First-principles data

According to HSE06 hybrid DFT, a pair made of Si substituting for Hf and Sc substituting for Hf (Si<sub>Hf</sub>–Sc<sub>Hf</sub>) in ZrHfO<sub>4</sub> (#7) (an ordered alloy) (remark: the host may rearrange around Sc_Hf–Si_Hf(+1); the host may rearrange around Sc_Hf(+1)) has an association energy (Fermi level at the host's own trapped hole's level, energy cost of separating the pair) of -0.03 eV.
At the r2SCAN meta-GGA level, GaAgO<sub>2</sub> (#33) shows an E<sub>f</sub> of -1.3 eV per atom.
At the HSE06 hybrid DFT level, a pair made of Nb substituting for Mo and C substituting for S (Nb<sub>Mo</sub>–C<sub>S</sub>) in 2H-MoS<sub>2</sub> shows an association energy (E<sub>F</sub> at the VBM, energy cost of separating the pair) of -0.19 eV, an association energy (E<sub>F</sub> at midgap, energy cost of separating the pair) of -0.28 eV, an association energy (E<sub>F</sub> at the CBM, energy cost of separating the pair) of -0.77 eV and an association energy (neutral pair from neutral constituents, energy cost of separating the pair) of -0.19 eV.
According to r²SCAN+rVV10 with HSE06 band edges, a vacancy on the S sublattice (V<sub>S</sub>) in LaKSiS<sub>4</sub> (#11) (site 4f at 0.5 0.0 0.23, in the growth that favours it most) (remark: further charges may be stable; The perfect crystal gains by a distortion that a defect or a carrier set off in another calculation, so it is probably unstable at 0 K, and these numbers are for the undistorted form) has a formation energy (E<sub>F</sub> = E<sub>g</sub>/2) of 1.35 eV.